Nb4NiGa [P4/mcc, #124] / DFT (r2SCAN) / relative width of the superconducting gap distribution on the Fermi surface in r2SCAN, with any spin-orbit coupling correction 28 % / r2SCAN London penetration depth λL in the clean limit, including any SOC correction 104 nm / clean-limit coherence length (r2SCAN, with any SOC correction) 45 nm / λ⟨ω²⟩ (r2SCAN, with any SOC correction) 237 meV² / logarithmic average phonon frequency ω_log 17.4 meV
Y2NiAlGe5 [Amm2, #38] / DFT (r2SCAN) / relative width of the superconducting gap distribution on the Fermi surface in r2SCAN, with any spin-orbit coupling correction 76 % / London penetration depth λL in the clean limit 60 nm / clean-limit coherence length (r2SCAN, with any SOC correction) 185 nm / λ⟨ω²⟩ (r2SCAN, with any SOC correction) 175 meV² / logarithmic moment ω_log of the Eliashberg spectral function at the r2SCAN level, after any spin-orbit correction 13.9 meV
rock-salt InAs [Fm-3m] / DFT (r2SCAN) / relative width of the superconducting gap distribution on the Fermi surface in r2SCAN, with any spin-orbit coupling correction 55 % / r2SCAN London penetration depth λL in the clean limit, including any SOC correction 42 nm / clean-limit coherence length (r2SCAN, with any SOC correction) 60 nm / λ⟨ω²⟩ (r2SCAN, with any SOC correction) 147 meV² / logarithmic moment ω_log of the Eliashberg spectral function at the r2SCAN level, after any spin-orbit correction 9.7 meV / superconducting thermodynamic critical field Bc at T = 0 K 95 mT
Ti3GeN2 [P63/mmc, #194] / DFT (r2SCAN) / relative width of the superconducting gap distribution on the Fermi surface in r2SCAN, with any spin-orbit coupling correction 54 % / r2SCAN London penetration depth λL in the clean limit, including any SOC correction 67 nm / clean-limit coherence length (r2SCAN, with any SOC correction) 108 nm / λ⟨ω²⟩ (r2SCAN, with any SOC correction) 857 meV² / logarithmic moment ω_log of the Eliashberg spectral function at the r2SCAN level, after any spin-orbit correction 31.3 meV / Jd (clean limit) 20.5 MA/cm²
Na3BaGe3 [P63/m, #176] / DFT (r2SCAN) / relative width of the superconducting gap distribution on the Fermi surface in r2SCAN, with any spin-orbit coupling correction 53 % / r2SCAN London penetration depth λL in the clean limit, including any SOC correction 137 nm / clean-limit coherence length (r2SCAN, with any SOC correction) 191 nm / λ⟨ω²⟩ (r2SCAN, with any SOC correction) 108 meV² / logarithmic average phonon frequency ω_log 12.1 meV
AlZr3N2 [P63/mmc, #194] / DFT (r2SCAN) / relative width of the superconducting gap distribution on the Fermi surface in r2SCAN, with any spin-orbit coupling correction 33 % / r2SCAN London penetration depth λL in the clean limit, including any SOC correction 88 nm / clean-limit coherence length (r2SCAN, with any SOC correction) 217 nm / λ⟨ω²⟩ (r2SCAN, with any SOC correction) 604 meV² / logarithmic moment ω_log of the Eliashberg spectral function at the r2SCAN level, after any spin-orbit correction 27.8 meV
Ti2CN [R-3m, #166] / DFT (r2SCAN) / relative width of the superconducting gap distribution on the Fermi surface in r2SCAN, with any spin-orbit coupling correction 56 % / r2SCAN London penetration depth λL in the clean limit, including any SOC correction 38 nm / clean-limit coherence length (r2SCAN, with any SOC correction) 320 nm / λ⟨ω²⟩ (r2SCAN, with any SOC correction) 1208 meV² / logarithmic moment ω_log of the Eliashberg spectral function at the r2SCAN level, after any spin-orbit correction 42.9 meV
Pd3CdH [Pm-3m] / DFT (r2SCAN) / relative width of the superconducting gap distribution on the Fermi surface in r2SCAN, with any spin-orbit coupling correction 208 % / r2SCAN London penetration depth λL in the clean limit, including any SOC correction 45 nm / clean-limit coherence length (r2SCAN, with any SOC correction) 249 nm / λ⟨ω²⟩ (r2SCAN, with any SOC correction) 538 meV² / logarithmic moment ω_log of the Eliashberg spectral function at the r2SCAN level, after any spin-orbit correction 20.7 meV